With HISS, we obtain for interstitial C near the polar-face SiO2/4H-SiC interfaces, model 3 (position 0.6 Å inside a-SiO2 from interface 2, SiO2 on the (000-1) C face of 4H-SiC, charge state +2: 1 C + 1 O, charge state -2: 1 C + 1 H + 1 O + 1 Si) (remark: one site in one model; a metastable level in HSE06; includes a wider rearrangement of the stack; the same calculation in HSE06 missed its lab check) a transition level above valence band of 4H-SiC (+2/+1) of 1.20 eV and a transition level above valence band of 4H-SiC (+1/0) of 0.45 eV.